formula & system & method & remark & result \\
\hline
a-InGaO (In:Ga = 1:5) & O atom (bonded to 3 Ga; 3.26 Å from the defect) at an O vacancy (charge +2; the missing O was bonded to 3 Ga; nearest metals Ga at 1.8 Å, Ga at 2.0 Å, Ga at 2.3 Å, Ga at 2.5 Å and Ga at 3.2 Å) & HSE06 on r2SCAN geometries & such values missed their lab check; a learned potential made the glass; includes a lasting rearrangement of the glass & ¹⁷O quadrupole coupling constant (C_Q) 6.64 MHz \\
a-InZnO (In:Zn = 1:5) & O atom (bonded to 3 Zn; to 4 Zn without the defect; 2.99 Å from the defect) at an O vacancy holding one H (charge -1; as H on metal; the missing O was bonded to 4 Zn; nearest metals Zn at 1.9 Å, Zn at 1.9 Å, Zn at 2.0 Å, Zn at 2.5 Å and In at 3.0 Å) & r2SCAN & such values missed their lab check; a learned potential made the glass; it may ionize in a larger cell; metals trap two of the electrons, and in HSE06 such forms are almost never as stable as charge +1 & ¹⁷O quadrupole coupling constant (C_Q) 1.94 MHz; quadrupolar asymmetry parameter η_Q 0.55 \\
amorphous In-Ga-Zn oxide (In:Ga:Zn = 1:4:1) & O atom (bonded to 3 Ga; 3.12 Å from the defect) at an O vacancy holding two H (charge 0; as two H on metals; the missing O was bonded to 1 In, 1 Ga and 1 Zn; nearest metals Zn at 2.1 Å, Ga at 2.2 Å, In at 2.6 Å, Ga at 2.8 Å and Zn at 3.1 Å) & HSE06 on r2SCAN geometries & such values missed their lab check; a learned potential made the glass; the sign means little, as η is near 1 & ¹⁷O quadrupole coupling constant (C_Q) -3.12 MHz \\
a-InGaO (In:Ga = 2:1) & O atom (bonded to 2 In and 1 Ga; 3.81 Å from the defect) at interstitial H (charge -1; as H on metal; nearest metals Ga at 1.6 Å, In at 2.1 Å, Ga at 3.0 Å, Ga at 3.1 Å and Ga at 3.4 Å) & r2SCAN & such values missed their lab check; a learned potential made the glass; usually not the lowest form at this charge & ¹⁷O quadrupole coupling constant (C_Q) 6.14 MHz; quadrupolar asymmetry parameter η_Q 0.81 \\